Compound & Symmetry & Theory & Plasma frequency [eV] & Rms Fermi velocity [×10⁵ m/s] & Resistivity times mean free path [×10⁻¹⁶ Ω m²] & Lowest plasma frequency [eV] & Highest plasma frequency [eV] & Resistivity times mean free path along best axis [×10⁻¹⁶ Ω m²] \\
\hline
BaAg$_{2}$Au$_{4}$ & I4/mmm, No. 139 & r2SCAN & 4.67 & 7.14 & 17.5 & 3.71 & 5.08 & 15.6 \\
Sr$_{3}$ScIn$_{4}$ & P4/mmm, No. 123 & r2SCAN & 4.13 & 5.83 & 18.7 & 3.31 & 4.48 & 16.4 \\
Ca2GdO3 & P-3m1 & r2SCAN & 2.75 & 4.89 & 32.9 & 0.85 & 3.31 & 22.7 \\
In$_{8}$Sb & I4/mmm, No. 139 & r2SCAN & 7.39 & 11.2 & 10.6 & 7.27 & 7.64 & 10.1 \\
Ir$_{2}$Te$_{2}$BrCl & Pmm2, No. 25 & r²SCAN+rVV10 & 1.02 & 4.82 & 265 & 0.21 & 1.73 & 96.5 \\
Ta2Ru5GaB2 & P4/mbm & r2SCAN & 3.41 & 4.00 & 18.4 & 1.80 & 5.34 & 8.17 \\
Sc6Sn2Ge & P-62m & r2SCAN & 1.61 & 2.40 & 50.0 & 1.07 & 2.35 & 23.4 \\
Ca8P5 & Amm2 & r²SCAN+rVV10 & 0.93 & 1.67 & 101 & 0.44 & 1.28 & 54.9 \\
CeCoGa5 & P4/mmm & r2SCAN & 3.13 & 3.64 & 20.2 & 2.35 & 3.46 & 16.9 \\
MoCrC & P2$_{1}$/c, No. 14 & r2SCAN & 2.31 & 1.93 & 19.0 & 1.84 & 2.62 & 15.6 \\
Sc$_{5}$Zr$_{4}$Ag & P4/mmm, No. 123 & r2SCAN & 2.91 & 2.65 & 17.0 & 2.14 & 3.23 & 14.1 \\
Ca$_{6}$Zn$_{5}$Ge & Cmmm, No. 65 & r2SCAN & 4.12 & 5.90 & 18.5 & 3.69 & 4.40 & 16.2 \\